* HfO$_{2}$ film on the Si(001) substrate, Si dangling bond (backed by three Si) (charge -1; 0.3 Å into the Si from the interface; nearest its centre are Si at 0.0 Å, Si at 2.4 Å and Si at 2.4 Å) in a stack: PBEsol on HSE06 geometries (remark: atoms' shifts narrowly missed their lab check; one small model of the interface) defect-induced Si 2p BE shift in the initial-state approximation (one atom, 4.1 Å from the defect center) -0.19 eV, defect-induced Hf 4f BE shift in the initial-state approximation (one atom, 4.1 Å from the defect center) -0.09 eV